First-principles data

r2SCAN meta-GGA predicts that an O atom (bonded to 3 In; 3.61 Å from the defect) at interstitial H (charge +1; as a hydroxyl; nearest metals In at 2.5 Å, Ga at 2.6 Å, In at 2.7 Å, In at 2.7 Å and In at 2.8 Å) in In-Ga-Zn oxide (amorphous, 3:1:1 metal atomic ratio) (remark: not checked against measurements; a learned potential made the glass; without the cell's charged background, about 0.2 eV higher per unit of positive charge; with the core hole its sign may differ) has an O 1s XPS binding energy shift (initial-state approximation) referenced to the mean of all O sites in the defect-free film of -0.11 eV and an initial-state O 1s core-level binding energy shift relative to the same atom in the defect-free structure of 0.28 eV.
r2SCAN meta-GGA gives an O atom (bonded to 4 In; 2.73 Å from the defect) at an O vacancy holding two H (charge +2; as one H on metal and a hydroxyl; the missing O was bonded to 2 In and 2 Zn; nearest metals Zn at 2.0 Å, In at 2.1 Å, In at 2.6 Å, Zn at 3.0 Å and Zn at 3.0 Å) in non-crystalline In-Zn oxide of metal composition In:Zn = 1:2 (remark: not checked against measurements; a learned potential made the glass; without the cell's charged background, about 0.2 eV higher per unit of positive charge; with the core hole its sign may differ) an O 1s XPS binding energy shift (initial-state approximation) referenced to the mean of all O sites in the defect-free film of -0.08 eV and an initial-state O 1s core-level binding energy shift relative to the same atom in the defect-free structure of 0.36 eV.